DFT results

vdW-DF-cx predicts that Hf₂Ru (P4/mmm) (remark: doubtful: it includes the strain energy of another functional's geometry) has an energy of formation of -0.50 eV/atom.
HSE06 hybrid DFT gives MoNi₉Al₂ (P4/mmm) an energy of formation of -0.25 eV/atom.
GAM gives Ti₃Rh₆FeCo₂ (C2/m) (remark: not the ground state; doubtful: it relaxed to a cell whose proportions differ from the given one's by over 8%) an energy of formation of -0.44 eV/atom.
r2SCAN meta-GGA predicts that Ti2OsRu3Si2 (Pn-3m) has an energy of formation of -0.91 eV/atom.
r2SCAN meta-GGA gives CePdSb (P6₃/mmc) (remark: doubtful: it includes the strain energy of another functional's geometry) an energy of formation of -1.17 eV/atom.
DFT (PBEsol) predicts that Ba₆SeS₄ (C2/m) has an energy of formation of -1.88 eV/atom.
HSE06 hybrid DFT predicts that BaGe₃ (I4/mmm) has an energy of formation of -0.29 eV/atom.
PET-OMat-S (machine-learned potential) predicts that Pd₄Ni₂Ge₂Si (Amm2) has an energy of formation of -0.53 eV/atom.